Nb5PdAu4 (P4/mmm) by r2SCAN meta-GGA => absorption of a small sphere in water (400 to 700 nm) 16 μm²/μm³, absorption of a small sphere in water (700 to 1350 nm) 4.5 μm²/μm³
V2CTe2 (R-3m, no. 166) by r²SCAN+rVV10 => absorption of a small sphere in water (400 to 700 nm) 11 μm²/μm³, absorption of a small sphere in water (700 to 1350 nm) 4.6 μm²/μm³
intermetallic Zr6FePd2 (P-62m, no. 189) by r2SCAN meta-GGA => absorption of a small sphere in water (400 to 700 nm) 14 μm²/μm³, absorption of a small sphere in water (700 to 1350 nm) 4.4 μm²/μm³
intermetallic YMo2Fe2 (I4/mmm, no. 139) by r2SCAN meta-GGA => absorption of a small sphere in water (400 to 700 nm) 8.8 μm²/μm³, absorption of a small sphere in water (700 to 1350 nm) 4.2 μm²/μm³
Cs2NaCaF6 (Fm-3m) by r2SCAN meta-GGA => absorption of a small sphere in water (400 to 700 nm) 0.06 μm²/μm³, absorption of a small sphere in water (700 to 1350 nm) 1.2 μm²/μm³
lanthanum palladium silicide La2Pd3Si (Fmmm, no. 69) by r2SCAN meta-GGA => absorption of a small sphere in water (400 to 700 nm) 20 μm²/μm³, absorption of a small sphere in water (700 to 1350 nm) 5.8 μm²/μm³
yttrium germanide Y5Ge6 (Cmmm, no. 65) by r2SCAN meta-GGA => absorption of a small sphere in water (400 to 700 nm) 14 μm²/μm³, absorption of a small sphere in water (700 to 1350 nm) 5.8 μm²/μm³
HfTiAs2 (P-6m2) by r2SCAN meta-GGA => absorption of a small sphere in water (400 to 700 nm) 16 μm²/μm³, absorption of a small sphere in water (700 to 1350 nm) 5.6 μm²/μm³
Bi3OTe3 (P63/m) by r²SCAN+rVV10 => absorption of a small sphere in water (400 to 700 nm) 9.5 μm²/μm³, absorption of a small sphere in water (700 to 1350 nm) 0.67 μm²/μm³
intermetallic Ca4ScZn5 (P4/mmm, no. 123) by r2SCAN meta-GGA => absorption of a small sphere in water (400 to 700 nm) 29 μm²/μm³, absorption of a small sphere in water (700 to 1350 nm) 7.2 μm²/μm³
Ti5Sb3P (P63/mcm, no. 193) by r2SCAN meta-GGA => absorption of a small sphere in water (400 to 700 nm) 15 μm²/μm³, absorption of a small sphere in water (700 to 1350 nm) 5.4 μm²/μm³
intermetallic Nb5MoRu2 (I4/mmm, no. 139) by r2SCAN meta-GGA => absorption of a small sphere in water (400 to 700 nm) 9.4 μm²/μm³, absorption of a small sphere in water (700 to 1350 nm) 2.5 μm²/μm³
intermetallic LaHfNi4Al2 (P-6m2, no. 187) by r2SCAN meta-GGA => absorption of a small sphere in water (400 to 700 nm) 18 μm²/μm³, absorption of a small sphere in water (700 to 1350 nm) 6.6 μm²/μm³
Sr2Zn15In2 (R-3m) by r2SCAN meta-GGA => absorption of a small sphere in water (400 to 700 nm) 7.9 μm²/μm³, absorption of a small sphere in water (700 to 1350 nm) 2.7 μm²/μm³
intermetallic MoRu6Al5 (Cmmm, no. 65) by r2SCAN meta-GGA => absorption of a small sphere in water (400 to 700 nm) 9.2 μm²/μm³, absorption of a small sphere in water (700 to 1350 nm) 7.2 μm²/μm³
calcium zinc gallium germanide Ca3ZnGa3Ge2 (P-62m, no. 189) by r2SCAN meta-GGA => absorption of a small sphere in water (400 to 700 nm) 13 μm²/μm³, absorption of a small sphere in water (700 to 1350 nm) 3.4 μm²/μm³
calcium nickel phosphide Ca2Ni6P3 (P-62m, no. 189) by r2SCAN meta-GGA => absorption of a small sphere in water (400 to 700 nm) 22 μm²/μm³, absorption of a small sphere in water (700 to 1350 nm) 4.7 μm²/μm³
intermetallic Ba2Mg4InSn3 (P-4m2, no. 115) by r2SCAN meta-GGA => absorption of a small sphere in water (400 to 700 nm) 11 μm²/μm³, absorption of a small sphere in water (700 to 1350 nm) 7.8 μm²/μm³
yttrium copper germanide YCuGe (P63/mmc, no. 194) by r2SCAN meta-GGA => absorption of a small sphere in water (400 to 700 nm) 20 μm²/μm³, absorption of a small sphere in water (700 to 1350 nm) 3.9 μm²/μm³
Tm2Ni2Sn (P4/mbm) by r2SCAN meta-GGA => absorption of a small sphere in water (400 to 700 nm) 17 μm²/μm³, absorption of a small sphere in water (700 to 1350 nm) 5.1 μm²/μm³
copper niobium telluride CuNb2Te4 (Pm, no. 6) by r2SCAN meta-GGA => absorption of a small sphere in water (400 to 700 nm) 9.9 μm²/μm³, absorption of a small sphere in water (700 to 1350 nm) 6.9 μm²/μm³
intermetallic Ti3InAl2 (P4/mmm, no. 123) by r2SCAN meta-GGA => absorption of a small sphere in water (400 to 700 nm) 16 μm²/μm³, absorption of a small sphere in water (700 to 1350 nm) 6.6 μm²/μm³
intermetallic Sc2NiCu (Fm-3m, no. 225) by r2SCAN meta-GGA => absorption of a small sphere in water (400 to 700 nm) 23 μm²/μm³, absorption of a small sphere in water (700 to 1350 nm) 11 μm²/μm³
SrNi2RuGa4 (R-3m) by r2SCAN meta-GGA => absorption of a small sphere in water (400 to 700 nm) 21 μm²/μm³, absorption of a small sphere in water (700 to 1350 nm) 5.3 μm²/μm³